First-principles data

Within r2SCAN ΔSCF on r2SCAN+rVV10 geometries, a surface Ga atom (bonded to 3 N, and to N of the adsorbate; level with the adsorbate-free surface's top heavy atom) beside intact adsorbed SiH3(NiPr2) on bare GaN (10-10) substrate (adsorbate coverage of 1.01 per nm²) (remark: its lab check passed, but had no case like this; its calibration, in a metal, may not carry over; at best metastable, as a reacted form is lower) is found to have a Ga 2p3/2 BE (vs. E<sub>vac</sub> of the adsorbate-free surface, one-point calibration to experiment) of 1121.97 eV.
A Ga atom (in CH4GaO; bonded to O and C, and to 2 O of the surface) of the adsorbed product of the step O-GaMe2* + H2O → O-GaMe(OH)* + CH4 (earlier: GaMe3 binds at O-H and loses Me as CH4) on hydroxyl-covered β-Ga<sub>2</sub>O<sub>3</sub>(010) slab with 5.8 terminal and 5.8 bridging OH per nm² of surface (adsorbate coverage of 0.73 per nm²) was studied in PBEsol ΔSCF on r2SCAN+rVV10 geometries (remark: its lab check passed, but had no case like this; its calibration, in a metal, may not carry over; the product may have lower forms), where its Ga 2p3/2 BE (vs. E<sub>vac</sub> of the adsorbate-free surface, one-point calibration to experiment) equals 1122.76 eV.